First-principles data

Calculations on K5TeSe2 in I4/m, no. 87 with HSE06+D3 yield a net magnetic moment of 0.0 μB per atom. Calculations on a (0 0 1)-oriented surface of NiPd3Si4 in P21/m, no. 11 (non-spin-polarized) with r2SCAN yield a surface energy of 1.4 J/m².